{"compound": "wurtzite AlN", "space_group": "P63mc", "system": "Zn_{Al}–Zn_{Al} complex, charge 0, spin 1, about Cs symmetry, nucleus: Al with 4 N at 1.87 to 1.90 Å, 1.87 Å from the atom with the most spin, mean of 2 alike", "method": "HSE06", "remark": "sensitive to the k-mesh; the isotropic part lacks core polarization", "isotropic component of the aluminum-27 hyperfine interaction [MHz]": -13.2, "²⁷Al anisotropic hyperfine constant b (A∥ = a + 2b) [MHz]": 0.52}
{"compound": "α-Al2O3", "space_group": "R-3c", "system": "Hf_{Al}–Zr_{Al} complex, charge +1, spin 1/2, about C3 symmetry, nucleus: Al with 6 O at 1.83 to 2.01 Å, 3.49 Å from the atom with the most spin, mean of 3 alike", "method": "DD-PBE0 on HSE06 geometries", "remark": "the isotropic part lacks core polarization", "isotropic component of the aluminum-27 hyperfine interaction [MHz]": 2.78, "²⁷Al anisotropic hyperfine constant b (A∥ = a + 2b) [MHz]": 0.46}